Simulation summary

At the harmonic transition-state theory on optB88-vdW//rev-vdW-DF2 level, the decomposition of adsorbed SiBr2Cl to adsorbed SiBrCl and adsorbed Br on silicon-terminated HfSi(210) (indexed with b < c < a) (remark: the same calculation in rev-vdW-DF2 missed its lab check on barriers) shows a log10 of the forward rate constant in s⁻¹ at 200 °C of 12.1, a log10 of the forward rate constant in s⁻¹ at 300 °C of 12.2, a log10 of the forward rate constant in s⁻¹ at 400 °C of 12.2 and a log10(k_rev/s⁻¹) at 300 °C, per site at unit coverages of 9.0.

At the harmonic transition-state theory on RPBE//rev-vdW-DF2 level, the reaction Rh(C2H4)2(Cp)* + H* → Rh(C2H4)2* + CpH* on Rh(111) precovered with 12.7 H per nm² (A = 1.57 nm²) (remark: the barrier may be too high, as the path starts above the reactants' lowest state; only an estimate, as no saddle converged; may be too fast, as any rise to the separated fragments isn't counted) shows a lg(k_f/s⁻¹) at 200 °C, site-normalised, unit coverages of -8.2, a lg(k_f/s⁻¹) at 300 °C, site-normalised, unit coverages of -4.4 and a lg(k_f/s⁻¹) at 400 °C, site-normalised, unit coverages of -1.8.

According to harmonic transition-state theory on RPBE//rev-vdW-DF2, the reaction ZrCp2Cl2* → ZrCpCl2* + (Cp)* on Al-terminated D023-ZrAl3(110) (remark: DFT didn't follow the whole path) has a log10 of the forward rate constant in s⁻¹ at 200 °C of 1.4, a log10 of the forward rate constant in s⁻¹ at 300 °C of 3.5, a log10 of the forward rate constant in s⁻¹ at 400 °C of 5.1, a log10(k_rev/s⁻¹) at 300 °C, per site at unit coverages of 1.3 and a log10 of the reactive sticking coefficient at 300 °C of -14.2.

At the harmonic transition-state theory on RPBE//rev-vdW-DF2 level, the Ru(acac)2(CO)2* → Ru(CH3C(O)CHC(CH2)O)(acac)(CO)2* + H* step on Ru(10-15) with 5.9 CO per 100 Å² preadsorbed (1.69 nm² cell, acac: acetylacetonate) (remark: may be too fast, as any rise to the separated fragments isn't counted; the reactant is unbound in this method, so this means little) shows a log10 of the forward rate constant in s⁻¹ at 200 °C of 0.4, a log10 of the forward rate constant in s⁻¹ at 300 °C of 2.4 and a log10 of the forward rate constant in s⁻¹ at 400 °C of 3.9.

According to harmonic transition-state theory on optB88-vdW//rev-vdW-DF2, SiH2Cl2* dissociating into SiHCl2* and H* on Ru/Si-terminated RuSi (CsCl type) (110) precovered with 3.1 PF3 per square nanometre (A = 0.97 nm²) (remark: the same calculation in rev-vdW-DF2 missed its lab check on clean surfaces' barriers; it may split as it lands) has a log10 of the forward rate constant in s⁻¹ at 200 °C of 11.2, a log10 of the forward rate constant in s⁻¹ at 300 °C of 11.6 and a log10 of the forward rate constant in s⁻¹ at 400 °C of 11.8.

At the harmonic transition-state theory on rev-vdW-DF2 level, the reaction Mo(CH2CHCH2)Cp(CO)2* + O* → MoCp(CO)2* + CH2CH(CH2)O* on Mo(110) precovered with 9.1 O per nm² (A = 1.75 nm²) (remark: this method missed its lab check on clean surfaces' barriers; the barrier may be too high, as the path starts above the reactants' lowest state; the layer rearranges into a higher form than its reference, and a lower one may exist; the barrier may be too low, as DFT didn't follow the whole path; DFT didn't follow the whole path; may be too fast, as any rise to the separated fragments isn't counted) shows a lg(k_f/s⁻¹) at 200 °C, site-normalised, unit coverages of -9.1, a lg(k_f/s⁻¹) at 300 °C, site-normalised, unit coverages of -5.3 and a lg(k_f/s⁻¹) at 400 °C, site-normalised, unit coverages of -2.7.

According to harmonic transition-state theory on r2SCAN+rVV10//rev-vdW-DF2, H atom transfer from adsorbed CH2C to the Al-terminated Ni2Al3(10-11) surface, leaving CHC* (remark: the same calculation in rev-vdW-DF2 missed its lab check on barriers) has a log10 of the forward rate constant in s⁻¹ at 200 °C of -3.0, a log10 of the forward rate constant in s⁻¹ at 300 °C of -0.1, a log10 of the forward rate constant in s⁻¹ at 400 °C of 1.9 and a log10(k_rev/s⁻¹) at 300 °C, per site at unit coverages of 4.0.

At the harmonic transition-state theory on optB88-vdW//rev-vdW-DF2 level, the reaction Al(C2H5)3* → Al(C2H5)2* + C2H5* on Al-terminated γ-TiAl(110) precovered with 7.3 Br per nm² (A = 1.37 nm²) (remark: the same calculation in rev-vdW-DF2 missed its lab check on clean surfaces' barriers; the surface itself rearranges; the layer has a lower arrangement that the search missed; the saddle has no imaginary mode on a rigid slab; may include a further rebuilding of the surface; the saddle is mainly another motion than the bond's breaking; may be too fast, as any rise to the separated fragments isn't counted) shows a log10 of the forward rate constant in s⁻¹ at 200 °C of 8.0, a log10 of the forward rate constant in s⁻¹ at 300 °C of 8.8 and a log10 of the forward rate constant in s⁻¹ at 400 °C of 9.4.

At the harmonic transition-state theory on r2SCAN+rVV10//rev-vdW-DF2 level, the elementary step SiBrI3* → SiBrI2* + I* on the Si-terminated ZrSi2(021) surface, axes c < a < b (remark: the same calculation in rev-vdW-DF2 missed its lab check on barriers; an adsorbed state has a lower form, perhaps behind a barrier; no saddle, as the path falls straight to the products) shows a log10 of the forward rate constant in s⁻¹ at 200 °C of 13.0, a log10 of the forward rate constant in s⁻¹ at 300 °C of 12.9 and a log10 of the forward rate constant in s⁻¹ at 400 °C of 12.7.

According to harmonic transition-state theory on RPBE//rev-vdW-DF2, the reaction Hdmap* → dmap* + H* on Al/Cu-terminated η2-CuAl(001) (axes b < c < a) (Hdmap: 1-dimethylamino-2-propanol, dmap: 1-dimethylamino-2-propoxide) has a log10 of the forward rate constant in s⁻¹ at 200 °C of 9.8, a log10 of the forward rate constant in s⁻¹ at 300 °C of 10.4, a log10 of the forward rate constant in s⁻¹ at 400 °C of 10.7, a log10(k_rev/s⁻¹) at 300 °C, per site at unit coverages of 1.1 and a log10 of the reactive sticking coefficient at 300 °C of -6.7.

According to harmonic transition-state theory on rev-vdW-DF2, the reaction C2H2* → 2 CH* on Al/Co-terminated CoAl(110) precovered with 4.4 CO per nm² (0.91 nm² cell) (remark: this method missed its lab check on clean surfaces' barriers) has a log10 of the forward rate constant in s⁻¹ at 200 °C of -5.3, a log10 of the forward rate constant in s⁻¹ at 300 °C of -2.1, a log10 of the forward rate constant in s⁻¹ at 400 °C of 0.2 and a log10(k_rev/s⁻¹) at 300 °C, per site at unit coverages of 3.1.

According to harmonic transition-state theory on optB88-vdW//rev-vdW-DF2, the reaction TiI4* + SiI3* → TiI3* + SiI4* on the Si/Ti-terminated Ti5Si3(0001) surface (remark: the same calculation in rev-vdW-DF2 missed its lab check on barriers; the program warned about an electronic state; the barrier may be far too high, as the path may not begin at the reactant's lowest pose) has a lg(k_f/s⁻¹) at 200 °C, site-normalised, unit coverages of -20.0, a lg(k_f/s⁻¹) at 300 °C, site-normalised, unit coverages of -14.3, a lg(k_f/s⁻¹) at 400 °C, site-normalised, unit coverages of -10.2 and a log10(k_rev/s⁻¹) at 300 °C, per site at unit coverages of -4.3.

According to harmonic transition-state theory on optB88-vdW//rev-vdW-DF2, the elementary step MoH2(ads) + H(ads) → MoH(ads) + H2(ads) on tetragonal MoSi2(110) (Mo/Si termination) (remark: the same calculation in rev-vdW-DF2 missed its lab check on barriers; the saddle has no imaginary mode on a rigid slab) has a lg(k_f/s⁻¹) at 200 °C, site-normalised, unit coverages of 5.1, a lg(k_f/s⁻¹) at 300 °C, site-normalised, unit coverages of 6.3, a lg(k_f/s⁻¹) at 400 °C, site-normalised, unit coverages of 7.2 and a log10(k_rev/s⁻¹) at 300 °C, per site at unit coverages of 12.5.

At the harmonic transition-state theory on RPBE//rev-vdW-DF2 level, cleavage of Si2H6* into SiH3SiH2* + H* on a NbSi2(10-12) slab terminated by Si and pre-covered by 7.8 CH3O per nm² (A = 1.53 nm²) (remark: the surface itself rearranges; an adsorbed state may be short-lived; it may split as it lands; the barrier may be far too high, as the top wasn't joined to the reactant; no saddle, as the path falls straight to the products; the reactant is unbound in this method, so this means little) shows a log10 of the forward rate constant in s⁻¹ at 200 °C of -12.0, a log10 of the forward rate constant in s⁻¹ at 300 °C of -8.3 and a log10 of the forward rate constant in s⁻¹ at 400 °C of -5.6.

According to harmonic transition-state theory on optB88-vdW//rev-vdW-DF2, the elementary step CH2CH* → CH2* + CH* over Al/Cu-terminated CuAl2(101) (θ phase) (remark: the same calculation in rev-vdW-DF2 missed its lab check on barriers; the barrier may be too low, as DFT didn't follow the whole path) has a log10 of the forward rate constant in s⁻¹ at 200 °C of -1.1, a log10 of the forward rate constant in s⁻¹ at 300 °C of 1.3, a log10 of the forward rate constant in s⁻¹ at 400 °C of 3.0 and a log10(k_rev/s⁻¹) at 300 °C, per site at unit coverages of 6.2.

According to harmonic transition-state theory on rev-vdW-DF2, AlH(CH3)2(ads) → AlH(CH3)(ads) + CH3(ads) on RuAl(100) (Al termination, Cl precoverage 5.6 nm⁻²) (A = 1.07 nm²) (remark: this method missed its lab check on clean surfaces' barriers; the barrier may be too high, as the path starts above the reactants' lowest state; the search may have missed a lower arrangement of the layer; no saddle was found on the path) has a log10 of the forward rate constant in s⁻¹ at 200 °C of 5.4, a log10 of the forward rate constant in s⁻¹ at 300 °C of 6.9, a log10 of the forward rate constant in s⁻¹ at 400 °C of 8.0, a log10(k_rev/s⁻¹) at 300 °C, per site at unit coverages of 6.6 and a log10 of the reactive sticking probability at 300 °C, assuming no blocking by the layer of 0.0.

According to harmonic transition-state theory on rev-vdW-DF2, the reaction NiCp(NO)* → Ni(cyclo[CCHCHCHCH])(NO)* + H* on Al/Ni-terminated NiAl(110) precovered with 6.4 CH3 per nm² (A = 0.94 nm²) (remark: this method missed its lab check on clean surfaces' barriers; the layer rearranges into a higher form than its reference, and a lower one may exist; may be too fast, as any rise to the separated fragments isn't counted) has a log10 of the forward rate constant in s⁻¹ at 200 °C of -9.3, a log10 of the forward rate constant in s⁻¹ at 300 °C of -5.4, a log10 of the forward rate constant in s⁻¹ at 400 °C of -2.6 and a log10 of the reactive sticking probability at 300 °C, assuming no blocking by the layer of -9.5.

According to harmonic transition-state theory on rev-vdW-DF2, N2H4* dissociation to 2 NH2* on the Ir(111) surface covered with 7.8 CO per nm² (A = 1.03 nm²) (remark: this method missed its lab check on clean surfaces' barriers; the layer rearranges into a higher form than its reference, and a lower one may exist; the saddle is mainly another motion than the bond's breaking) has a log10 of the forward rate constant in s⁻¹ at 200 °C of 7.6, a log10 of the forward rate constant in s⁻¹ at 300 °C of 8.8, a log10 of the forward rate constant in s⁻¹ at 400 °C of 9.6 and a log10(k_rev/s⁻¹) at 300 °C, per site at unit coverages of 1.8.

According to harmonic transition-state theory on RPBE//rev-vdW-DF2, the reaction Me-amd* → CH3NC(CH3)NCH2* + H* on Sc/Si-terminated ScSi(010) (axes c < a < b) (Me-amd: N,N'-dimethylacetamidinate) has a log10 of the forward rate constant in s⁻¹ at 200 °C of -1.6, a log10 of the forward rate constant in s⁻¹ at 300 °C of 0.9, a log10 of the forward rate constant in s⁻¹ at 400 °C of 2.7 and a log10(k_rev/s⁻¹) at 300 °C, per site at unit coverages of 5.1.

At the harmonic transition-state theory on RPBE//rev-vdW-DF2 level, the reaction SiH3Cl* → SiH3* + Cl* on Si-terminated tetragonal WSi2(112) precovered with 8.0 Cl per nm² (1.24 nm² cell) (remark: the surface itself rearranges; the layer has a lower arrangement that the search missed; may include a further rebuilding of the surface; the reactant is unbound in this method, so this means little) shows a log10 of the forward rate constant in s⁻¹ at 200 °C of -20.0, a log10 of the forward rate constant in s⁻¹ at 300 °C of -14.6 and a log10 of the forward rate constant in s⁻¹ at 400 °C of -10.7.

At the harmonic transition-state theory on r2SCAN+rVV10//rev-vdW-DF2 level, SiCl2CH3* → CH3* + SiCl2* on the Si/Ti-terminated C54-TiSi2(131) surface, indexed with a < b < c (remark: the same calculation in rev-vdW-DF2 missed its lab check on barriers) shows a log10 of the forward rate constant in s⁻¹ at 200 °C of -5.7, a log10 of the forward rate constant in s⁻¹ at 300 °C of -2.5, a log10 of the forward rate constant in s⁻¹ at 400 °C of -0.3 and a log10(k_rev/s⁻¹) at 300 °C, per site at unit coverages of -4.2.

At the harmonic transition-state theory on RPBE//rev-vdW-DF2 level, Br atom transfer from adsorbed SiBr2 to the Si-terminated Mo5Si3(110) surface, leaving SiBr* shows a log10 of the forward rate constant in s⁻¹ at 200 °C of 6.0, a log10 of the forward rate constant in s⁻¹ at 300 °C of 7.2, a log10 of the forward rate constant in s⁻¹ at 400 °C of 8.0, a log10(k_rev/s⁻¹) at 300 °C, per site at unit coverages of 3.9 and a log10 of the reactive sticking coefficient at 300 °C of 0.0.

According to harmonic transition-state theory on RPBE//rev-vdW-DF2, the reaction SiH3CH3* → SiH2CH3* + H* on Co/Si-terminated CoSi(100) precovered with 1.9 (Cp) per nm² (1.56 nm² cell) (remark: it may split as it lands) has a log10 of the forward rate constant in s⁻¹ at 200 °C of 11.4, a log10 of the forward rate constant in s⁻¹ at 300 °C of 11.7 and a log10 of the forward rate constant in s⁻¹ at 400 °C of 11.9.

According to harmonic transition-state theory on rev-vdW-DF2, the reaction HCl* → Cl* + H* on Ni-terminated δ-Ni2Si(100) (axes b < a < c) precovered with 2.9 PF3 per nm² (1.05 nm² cell) (remark: this method missed its lab check on clean surfaces' barriers) has a log10 of the forward rate constant in s⁻¹ at 200 °C of 12.8, a log10 of the forward rate constant in s⁻¹ at 300 °C of 12.8, a log10 of the forward rate constant in s⁻¹ at 400 °C of 12.8 and a log10(k_rev/s⁻¹) at 300 °C, per site at unit coverages of 4.3.

According to harmonic transition-state theory on rev-vdW-DF2, the reaction Co(acac)3* → Co(acac)2* + acac* on Si-terminated CoSi2(111) precovered with 2.0 acac per nm² (1.49 nm² cell, acac: acetylacetonate) (remark: this method missed its lab check on clean surfaces' barriers; the surface itself rearranges; a lower path may have been missed; DFT didn't follow the whole path; may be too fast, as any rise to the separated fragments isn't counted) has a log10 of the forward rate constant in s⁻¹ at 200 °C of -6.0, a log10 of the forward rate constant in s⁻¹ at 300 °C of -3.2, a log10 of the forward rate constant in s⁻¹ at 400 °C of -1.2 and a log10 of the reactive sticking probability at 300 °C, assuming no blocking by the layer of -14.6.